Q: What does DD-PBE0 on HSE06 geometries give for the complex formed by an aluminum atom occupying a zirconium lattice site and a fluorine atom occupying an oxygen lattice site in ordered Hf$_{0.5}$Zr$_{0.5}$O$_2$ (#7) (polar orthorhombic phase, Hf and Zr in alternate (001) planes, charge -1, spin 1/2, on the O site with 1 Hf and 2 Zr at a mean 2.11 Å, about C1 symmetry, nucleus: Zr with 6 O at 2.08 to 2.44 Å and 1 F at 2.47 Å, with the most spin) (remark: hardly checked against measurements for such a metal; the orbital term is left out, and may be large; the isotropic part lacks core polarization)?
A: The axial ⁹¹Zr hyperfine coupling b (A∥ = a + 2b) is -13.1 MHz.

Task: estimate the HSE06 result for the complex formed by a germanium atom occupying a zirconium lattice site and a magnesium atom occupying a zirconium lattice site in m-ZrO$_2$ (charge -1, spin 1/2, about C1 symmetry, nucleus: Zr with 7 O at 2.04 to 2.29 Å, 6.69 Å from the atom with the most spin) (remark: this charge is never the stable one; the isotropic part lacks core polarization).
Answer: axial ⁹¹Zr hyperfine coupling b (A∥ = a + 2b) -0.22 MHz